First-principles data

ZnSiAs2 (zinc silicon arsenide) in P-4m2, #115 by r²SCAN+rVV10 => shear modulus 48 GPa, Young's modulus 119 GPa
(110)-oriented half-Heusler titanium cobalt antimonide surface, treated as non-magnetic by r2SCAN => surface energy 1.92 J/m²
BN in F-43m, carriers: holes by full matrix elements in PBEsol, on HSE06's bands => hole mobility from full matrix elements 370 cm²/(V s)
In7Tl6KS14 in R-3, #148, temperature: 300 by Boltzmann equation in r²SCAN => mean lattice thermal conductivity at 300 K by the Boltzmann equation in r2SCAN 0.85 W/(m K), lattice thermal conductivity in its worst direction at 300 K by the Boltzmann equation in r2SCAN 0.61 W/(m K), ratio of the best direction's lattice thermal conductivity to the worst's at 300 K by the Boltzmann equation in r2SCAN 1.60, mean width of the phonons, as a share of their frequency, at 300 K by the Boltzmann equation in r2SCAN 7.13 %
BaSiN2 in Cmce, #64, temperature: 300 by r2SCAN => lattice thermal conductivity in r2SCAN at 300 K in the best direction 9.72 W/(m K), mean lattice thermal conductivity with one isotope of each element at 300 K by the Boltzmann equation in r2SCAN 7.67 W/(m K), share of the heat-carrying phonons' scattering that is by four-phonon collisions at 300 K by the Boltzmann equation in r2SCAN 5.5 %, free path beyond which half of the heat is carried at 300 K by the Boltzmann equation in r2SCAN 28.3 nm, lattice thermal conductivity along a at 300 K by the Boltzmann equation in r2SCAN 9.72 W/(m K), lattice thermal conductivity along b at 300 K by the Boltzmann equation in r2SCAN 3.75 W/(m K)
KNi2CoO6 in Cmcm, temperature: 300 by Boltzmann equation in PET-MAD, on a structure that the potential relaxed and DFT didn't => share of the lattice thermal conductivity that is tunnelling between modes at 300 K by the Boltzmann equation in a learned potential 2.19 %, share of the heat-carrying phonons' scattering that is by four-phonon collisions at 300 K by the Boltzmann equation in a learned potential 6.6 %, free path beyond which half of the heat is carried at 300 K by the Boltzmann equation in a learned potential 36.6 nm, lattice thermal conductivity along a at 300 K by the Boltzmann equation in a learned potential 44.00 W/(m K), lattice thermal conductivity along b at 300 K by the Boltzmann equation in a learned potential 48.84 W/(m K), lattice thermal conductivity along c at 300 K by the Boltzmann equation in a learned potential 2.51 W/(m K)
NbTi2Hf3N6 in Cm, #8 by r2SCAN => density 10.31 g/cm³, cohesive energy 7.08 eV/atom, states at Fermi level 0.319 per eV per atom
TiV2B2N in Pmmn by r2SCAN => density 5.60 g/cm³, energy above competing phases 27 meV/atom, cohesive energy 6.43 eV/atom, states at Fermi level 0.37 per eV per atom
Hf5Te4 in I4/m, #87 by r2SCAN => volume 24.2 Å³ per atom
Ni2Tl2O7 in C2, #5 by r²SCAN+U => bulk modulus 67 GPa
ordered BiBr2.5Cl0.5 in Pm, #6 by r²SCAN+rVV10 => net moment 0.00 μB per atom
Sc6PdTe2 in Pnma by r2SCAN (remark: the magnetic order is undecided) => largest atomic moment 0.07 μB, magnetisation 0.02 T, size of the spin polarisation at Fermi level 2 %, lead of parallel spins over the best other order 0.0 meV per magnetic atom
NiGe(BO3)2 in R-3, temperature: 300 by r²SCAN+U => share of the heat-carrying phonons' scattering that is by four-phonon collisions at 300 K by the Boltzmann equation in r2SCAN+U 3.2 %, free path beyond which half of the heat is carried at 300 K by the Boltzmann equation in r2SCAN+U 56.0 nm
(20-1)-oriented ZnBaI4 surface in P21/c, #14 by r2SCAN => surface energy 0.10 J/m²
Be4Si11H21 in P-1, #2 by r2SCAN => volume 16.4 Å³ per atom
Cu2Te2Se in P-1, #2 by r2SCAN => shear modulus 17 GPa, Young's modulus 44 GPa